DFT results

- interstitial B at the Σ5(310)[001] STGB in CsCl-type NiAl, solute coverage 3.86 atoms/nm²: r2SCAN meta-GGA minimum B-Ni distance 2.06 Å, minimum B-Al distance 2.32 Å, dilation normal to the GB plane relative to the clean GB 0.15 Å